Within DFT-PBEsol, CoNi3HfZrSi4 (P2) is found to have an average bond length from Co to its 4 closest atoms of 2.233 Å and an average bond length from Ni to its 4 closest atoms of 2.243 Å.